Computed values

HSE06-D3(BJ)//r2SCAN+rVV10 with a CCSD(T) cluster correction run on a-SiO2 with 4.1 F atoms/nm², etch step (*O)SiF3 + CHF3(g) → *OCHF2 + SiF4(g) (CHF3 breaking the last Si-O back bond; once the site has reacted with 2 HF), at the Si atom initially coordinated to three F at 1.56, 1.57 and 1.57 Å and one O at 1.60 Å, breaking the 1.60 Å bond, 1.45 nm² supercell (remark: r2SCAN+rVV10 missed its lab check on barriers; a lower path may exist; one patch of a glass that a learned potential made; one site of one small amorphous model; the surface is metastable, as it has a lower form) finished: forward barrier from the adsorbed state = 3.37 eV, transition state energy ETS referenced to the free reactants = 3.12 eV, backward activation energy Ea,b (adsorbed products as reference) = 3.29 eV, overall energy barrier (largest increase from any state to a subsequent one, including desorption) = 3.37 eV